trigonal Ge3C in P3m1, neutral hydrogen interstitial defect, 36-atom simulation cell by GFN1-xTB (tight binding) => electronic density of states near the Fermi level (within about 0.4 eV) 0.143 states/eV per atom